{"formula": "ordered In₀.₁₂₅Al₀.₈₇₅N", "sg": "Cm", "case": "gold atom occupying an indium lattice site (Au_In), ordered alloy", "xc": "DFT-r2SCAN", "remark": "the spin is unsure", "Au local moment for q = +1 (PAW sphere) [μ_B]": 0.73, "Au local moment for q = 0 (PAW sphere) [μ_B]": 0.53, "Au local moment for q = -1 (PAW sphere) [μ_B]": 0.29}